orthorhombic AlWTiHf$_{2}$N$_{5}$ (Imm2), +2% uniaxial strain along [010] by PBEsol => cell volume per atom 10 Å3/atom
tetragonal TiNi$_{4}$Zn$_{2}$Ge (P4/mmm) by r²SCAN => electronic density of states near the Fermi level (within about 0.2 eV) 0.579 states/eV per atom
tetragonal Nb$_{2}$Al (I4/mmm) by PET-OMat-S (machine-learned potential) => K$_{0}$ 148 GPa
monoclinic La$_{6}$GeTe$_{3}$S$_{2}$ (C2/m), +2.4% uniaxial strain along [010] by HSE06 => cell volume per atom 31 Å3/atom
Ca3Sc3Sn2TaO14 (P321), at 3 GPa by HSE06 => cell volume per atom 14 Å3/atom
Co7Al (Fm-3m), +2.25% biaxial strain in the (001) plane, other dimensions held by PBEsol+DMFT => max. long-lived d moment (PM state) 0.718 μB, largest unscreened (instantaneous) d-shell local moment 1.644 μB, mass enhancement m*/m 2.063
L12 ZrPt3 (Pm-3m) by PBEsol (remark: doubtful) => mean Fermi speed 3.804 10⁵ m/s
monoclinic Ba$_{6}$Se$_{4}$S (C2/m) by PET-OMat-S (machine-learned potential) => formation enthalpy -1.8 eV/atom